When oxygen vacancy near the Si4O5N2/Si(001) interface (1.9 Å into the amorphous Si4O5N2 from interface 1, total charge 0, reaction: Si-Si + HF → Si-F + H-Si) is calculated with r²SCAN+rVV10 (remark: one path at one site in one model; not checked against measurements), the forward barrier is 0.61 eV, the reverse barrier is 2.20 eV and the reaction energy (final less initial state) is -1.58 eV. When antipolar orthorhombic (Pbca) Hf0.5Zr0.5O2 with Sr on 3.12% of the cation sites and W on 3.12% of the cation sites (stress-free, one quasi-random Hf15Zr15SrWO64 cell) is calculated with r²SCAN+rVV10, the effective coordination number of W is 6.5, the mean bond length of W is 1.981 Å, the effective coordination number of O is 3.3 and the mean bond length of O is 2.132 Å. When a Ga atom (with a share of the trapped electrons; neighbours O at 1.88 and 1.92 Å; H at 1.65 Å; nearest metal Ga at 2.52 Å; 1.15 Å from the defect) at an O vacancy holding one H (charge -1; as H on metal; the missing O was bonded to 2 Ga and 1 Zn; nearest metals Ga at 1.2 Å, Ga at 1.7 Å, Zn at 2.7 Å, Ga at 3.5 Å and Zn at 3.6 Å) in amorphous oxide of Ga and Zn in the atomic ratio 1:1 is calculated with r²SCAN (remark: a learned potential made the glass; metals trap two of the electrons), the gain of s electrons in the atom's sphere (relative to the same atom without the defect) is 0.11. We ran HSE06-D3(BJ)//r²SCAN+rVV10 with a ωB97M-V cluster correction on the reaction Ge2H6(g) → GeH3* + GeH3* (dissociative adsorption; GeH3 goes to the Ge atom and GeH3 to the P atom) at the two atoms of one dimer (bare Ge and bare P) on H/Ge(001)-(2×1), H-covered everywhere but the reaction site (surface supercell of 2.56 nm²) (remark: not checked against measurements) and found that its adsorption energy before reaction (negative if bound) is -0.47 eV. We ran HSE on strontium replacing hafnium paired with titanium replacing hafnium in monoclinic hafnium oxide (P2_1/c) (charge -1, spin 1/2, about C1 symmetry, nucleus: O with 1 Ti at 1.86 Å, 1 Hf at 2.12 Å, 1 O at 2.12 Å and 1 Sr at 2.50 Å, 2.12 Å from the atom with the most spin) (remark: this charge is never the stable one) and found that its isotropic ¹⁷O hyperfine coupling a is -60.2 MHz, its axial ¹⁷O hyperfine coupling b (A∥ = a + 2b) is -61.0 MHz, its quadrupole coupling eQVzz/h of ¹⁷O is -5.42 MHz, its field-gradient asymmetry η is 0.63, its net spin on the atom (in its Voronoi cell) is 0.376 electrons and its net s spin on the atom (in its PAW sphere) is 0.010 electrons. When nickel replacing tantalum paired with the tantalum vacancy in WC-type tantalum nitride (ground-state configuration along the migration path) is calculated with RPBE (remark: a rival form or path lies close; not checked against measurements), the relaxation volume is -3.8 Å³. We ran r²SCAN on a regular Hf-O bond near the o-Hf0.5Zr0.5O2(100)/a-SiO2 interface (0.2 Å into the orthorhombic Hf0.5Zr0.5O2 from interface 1, total charge 0, reaction: among the atoms of Hf-O + HF, a step that breaks Zr-O, Hf-O, Hf-O, Hf-O, Si-O and F-H and forms Zr-O, Hf-O, Hf-O, Si-F and O-H) (remark: one path at one site in one model; a more direct path may be much lower; an end point may not be fully relaxed; not checked against measurements) and found that its forward barrier is 1.47 eV. We ran PBEsol on HSE06 geometries on Si on Al's site next to Si on Al's site in θ-Al2O3 (C2/m) (charge +1, spin 1/2, on the Al site with 4 O at a mean 1.77 Å and the Al site with 4 O at a mean 1.77 Å, about Cs symmetry) (remark: this charge is never the stable one) and found that its net spin on all the Al atoms is 0.07 electrons, its net spin on all the O atoms is 0.43 electrons and its net spin on all the Si atoms is 0.50 electrons. We ran LAK with a full core hole on r²SCAN geometries on an O atom (neighbours In at 2.02 Å (which has 5 O), In at 2.09 Å (5 O), In at 2.10 Å (3 O); 2.88 Å from the defect) at an O vacancy (charge 0; the missing O was bonded to 1 In and 2 Zn; nearest metals In at 1.7 Å, Zn at 1.7 Å, Zn at 2.6 Å, In at 3.5 Å and In at 3.6 Å) in amorphous oxide of In and Zn in the atomic ratio 5:1 (1 eV line broadening, absolute energy scale set by the measured peak of ZnO) (remark: not checked against measurements; a learned potential made the glass) and found that its peak cross-section of the O K-edge absorption (1st of 4 peaks) is 0.97 Mb, its peak cross-section of the O K-edge absorption (2nd of 4 peaks) is 0.62 Mb, its peak cross-section of the O K-edge absorption (3rd of 4 peaks) is 0.55 Mb and its peak cross-section of the O K-edge absorption (4th of 4 peaks) is 0.41 Mb. When the ligand transfer F* + PCl3 → Cl* + PFCl2, which hands Cl to a top Li atom (originally bonded to 5 F) on (100) facet of LiF (cell area 1.18 nm²) is calculated with HSE06-D3(BJ)//r²SCAN+rVV10 (remark: not checked against measurements; the product has a lower form), the reaction energy (from the separated reactants to the separated products) is 1.55 eV. We ran r²SCAN+rVV10 on the Al adatom on freestanding 1L b-Sb (buckled antimonene) (remark: depends on the cell's size; not checked against measurements) and found that its formation energy when neutral (from fcc Al) is 1.30 eV. We ran ωB97M-V/C-PCM//B3LYP-D4 on the aqueous cleavage of the Si-Ge bond of SiH3-GeH3 (a cluster model of SiGe) by water (helped by NH3) (3 further explicit waters, etchant at 1 mol/L, direct path with no adduct) (remark: this method missed its lab check) and found that its Gibbs energy of the reactant complex relative to the separated reactants (25 °C) is 40.4 kJ/mol, its Gibbs energy of the first transition state relative to the separated reactants (Si-O forms, Si-Ge breaks and H transfer, 25 °C) is 72.3 kJ/mol, its Gibbs energy of the intermediate relative to the separated reactants (with the bond broken and a new group on the center, 25 °C) is 47.3 kJ/mol, its Gibbs energy of the second transition state relative to the separated reactants (H transfer, 25 °C) is 51.2 kJ/mol and its Gibbs energy of the product complex relative to the separated reactants (25 °C) is -26.5 kJ/mol. We ran HSE06 ΔSCF on r²SCAN geometries on calcium replacing lanthanum paired with a hydrogen interstitial defect in rhombohedral lanthanum aluminate (R-3c) (charge 0, atom: O with 1 H at 0.99 Å, 2 Al at 1.95 to 2.05 Å and 3 La at 2.55 to 2.94 Å, 1.0 Å from the defect) (remark: such values missed their lab check) and found that its core-level O 1s binding-energy shift (relative to the perfect crystal) is 2.24 eV. When c-SrTiO3:La (Pm-3m) with La_Sr on 6.25% of Sr sites, 1.0×10²¹ cm⁻³ (periodic charge-neutral doping, pristine r2SCAN lattice constants, SOC not included) is calculated with r²SCAN (remark: the same calculation in HSE06 missed its lab check; forms that distort the whole host were lower), the optical effective mass (undoped host with as many electrons in rigid bands) is 0.737 m_e and the unscreened plasma energy (undoped host with as many electrons in rigid bands) is 1.40 eV. We ran LAK on r²SCAN geometries on a Zn atom (bonded to 3 O and 1 H; to 4 O without the defect; 1.66 Å from the defect) at an O vacancy holding two H (charge 0; as two H on metals; the missing O was bonded to 2 In, 1 Ga and 1 Zn; nearest metals Zn at 1.7 Å, Ga at 2.0 Å, In at 2.8 Å, In at 2.8 Å and In at 3.2 Å) in a-In–Ga–Zn–O with cation ratio In:Ga:Zn = 3:2:1 (remark: such values missed their lab check; a learned potential made the glass; includes a lasting rearrangement of the glass) and found that its quadrupole coupling C_Q of ⁶⁷Zn is 17.2 MHz. We ran r²SCAN on HSE06 geometries on vanadium replacing gallium in gallium arsenide (GaAs) (charge state -1, total spin 3/2, approximate point group C3v) and found that its net spin on all the As atoms is 0.07 electrons, its net spin on all the Ga atoms is 0.25 electrons and its net spin on all the V atoms is 2.68 electrons. When the reaction Hf* + 4 F* + 2 HNMe2(g) → HfF2(NMe2)2(g) + 2 HF(g) at the added Hf atom (originally bonded to 6 F) on (100) HfF4 with one additional HfF4 unit (cell area 1.52 nm²) is calculated with HSE06-D3(BJ)//r²SCAN+rVV10 (remark: r2SCAN+rVV10 missed its lab check on which materials etch), the overall reaction energy per atom removed is 3.83 eV. We ran r²SCAN on lead replacing gallium in ordered Ga0.875Al0.125As (F-43m) (atomically ordered alloy, substitution at the 4a Wyckoff site, 4 neighbouring As atoms, average site–As distance 2.46 Å) and found that its unpaired electrons (charge +1) is 0.0, its unpaired electrons (charge 0) is 1 and its local moment on the Pb atom (charge 0, in its PAW sphere) is 0.09 μB. When the reaction Hf* + 4 F* + 2 N2H4(g) → Hf vacancy + HfF4(N2H4)2(g) at a top Hf atom (originally bonded to 6 F; already out on the surface, 6.3 Å from its lattice site) on m-HfO2(-111) fluorinated to 18.3 F per nm² (reconstructed surface, 1.31 nm² cell) is calculated with rev-vdW-DF2//r²SCAN+rVV10 (remark: not checked against measurements; the surface has many rebuilt forms, and lower ones may exist; the surface is metastable, as it has a lower form), the overall reaction energy per atom removed is -0.05 eV. We ran GGA-PBEsol on the band of the O-H stretch of weakly hydrogen-bonded OH bonded to Si (the lower in wavenumber of 2 such; one mode per cell) at the reacting site before the step In-O-H* + HfCl4 → In-O-HfCl3* + HCl (earlier: InMe3 binds at O-H and loses Me as CH4, then H2O replaces the grafted group's Me with OH, releasing CH4 (twice)) on hydroxylated α-cristobalite SiO2(101) (single silanols, 4.9 OH/nm²) (simulation cell of 1.6 nm²) (remark: not checked against measurements) and found that its infrared intensity (per cell, field normal to the surface) is 13 km/mol. We ran DD-PBE0 on HSE06 geometries on S on Si's site in 4H-SiC (P63mc) (4H polytype, charge -1, spin 1/2, on the quasi-cubic site of Si, about Cs symmetry) and found that its net spin on all the C atoms is 0.65 electrons, its net spin on all the S atoms is 0.14 electrons and its net spin on all the Si atoms is 0.21 electrons. We ran HSE on V_O with added F near the a-Al2O3/a-SiO2 interface (depth in a-Al2O3 = 5.2 Å, relative to interface 1) (remark: one site in one model) and found that its net spin moment (charge state +1) is 0.00 μB, its length of the F atom's shortest bond, to Al (charge state +1) is 1.925 Å and its intrinsic atomic orbital (IAO) charge of the F atom (charge state +1) is -0.50 e. When Sn on P's site in zinc-blende GaP (F-43m) (net spin 2 μB at charge +1 and 1 μB at charge 0) is calculated with DD-r²SCAN (remark: the spin is unsure; such values missed their lab check), the emission width at 0 K (electron capture at charge +1) is 0.18 eV. When the reaction Si2H6* → 2 SiH3* on Si-terminated tetragonal WSi2(112) precovered with 16.9 F per nm² (1.24 nm² cell) is calculated with rev-vdW-DF2 (remark: not checked against measurements; the surface itself rearranges; the layer rearranges into a lower form than its reference; the layer rearranges into a higher form than its reference, and a lower one may exist; the layer has a lower arrangement that the search missed; may include a further rebuilding of the surface), the reaction energy (each species adsorbed separately) is 0.95 eV.